{"formula": "intact Ge-Si bond near the SiO2/Ge interface on the (001) face", "case": "0.2 Å into the amorphous SiO2 from interface 2, at a site bonded to 2 Ge + 1 O + 1 Si, Fermi level at the VBM of Ge", "xc": "HISS", "remark": "one site in one model; includes a wider rearrangement of the stack; the defect moves or rebonds away from this site; not converged with the cell's size; not checked against measurements", "E_form in charge state q = +2, referenced to the as-built neutral configuration [eV]": 0.10}